Calculated properties

According to VASP (PBEsol, Makov-Payne), complex of a 4-fold coordinated vacancy with neighboring Nb and Sr atoms in HfO2 for Δμ(O) = −4 eV has a thermal trap depth of the first electron of 1.60 eV, a structural relaxation energy associated with the first electron of 0.961 eV and a U_eff of 0.502 eV.